First-principles data

B-tantala, Zn dopant on a Ta site (Zn(Ta)), each chemical potential set to the energy per atom of the pure element
functional: HSE
remark: a hybrid suits this metal reservoir poorly; not checked against measurements
ΔH_f (E_F = E_VBM + E_g/2): 7.85 eV
q minimizing the formation energy E_f(q) at E_F = E_g/2 above the VBM: -3 e
ΔE_f(q = +2) with the Fermi energy at the VBM: 6.86 eV
ΔE_f(q = +1) with the Fermi energy at the VBM: 8.42 eV
ΔE_f(q = -3) with the Fermi energy at the VBM: 14.99 eV

Mo(SiH3)F4 + F⁺ + 2e⁻ channel in the electron ionization of gas-phase Mo(SiH3)F5
functional: ωB97M-V//ωB97X-D3(BJ)
remark: not checked against measurements
thermochemical threshold at 0 K: 20.91 eV

AlCl adsorbate on Ni(111)
functional: detailed balance with unit sticking on optB88-vdW//rev-vdW-DF2
remark: the same calculation in rev-vdW-DF2 missed its lab check on binding energies
log10 of the rate constant for desorption in s⁻¹ at 200 °C: -14.5
log10 of the rate constant for desorption in s⁻¹ at 300 °C: -9.3
log10 of the rate constant for desorption in s⁻¹ at 400 °C: -5.7

beta-silicon nitride, Au dopant on a Si site (Au(Si)), charge +1, spin 1, about C1 symmetry, nucleus: N with 2 Si at 1.69 to 1.70 Å and 1 Au at 2.14 Å, 3.14 Å from the atom with the most spin
functional: r²SCAN on HSE06 geometries
¹⁴N quadrupole coupling constant e²qQ/h: 3.51 MHz
local spin population from Voronoi analysis: 0.392 electrons

clean Co(0001), reaction Ru(tmm)(CO)3 → Ru(tmm)(CO)2* + CO* (Ru(tmm)(CO)3 = tricarbonyl(trimethylenemethane)ruthenium) at a full inhibitor layer of ethanol (bound by EtOH → C2H5O* + ½ H2; 5.4 per nm²), less one molecule per cell,, supercell area of 1.47 nm²
functional: r²SCAN+rVV10
remark: not checked against measurements; the reference layer relaxed to a lower form
reaction energy to the adsorbed products, relative to the separated reactants: -0.42 eV

TiAlN2 (space group I41/amd), interstitial Na, an ordered alloy
functional: optB86b-vdW on r²SCAN geometries
remark: not checked against measurements; a lower, disordered structure isn't counted; it pushes an atom of Al off its site
dissolution energy of Na, referenced to bulk Na: 9.11 eV

HfSiO4 (space group I41/amd), vacancy of Si, charge +1, spin 3/2, about Cs symmetry, nucleus: O with 1 O at 1.31 Å and 2 Hf at 2.21 to 2.84 Å, 6.54 Å from the atom with the most spin
functional: PBEsol on HSE06 geometries
remark: this charge is never the stable one; a lower, rearranged state exists; the state is in doubt; the ground state is unsure; the sign means little, as η is near 1
eQV_zz/h at the ¹⁷O nucleus: -13.7 MHz

the gas-phase dissociative electron attachment e⁻ + CF3CN → CF3 + CN⁻, parent molecule: trifluoroacetonitrile
functional: r²SCAN-D4//ωB97X-D3(BJ)
remark: not checked against measurements
thermochemical threshold at 0 K: 0.84 eV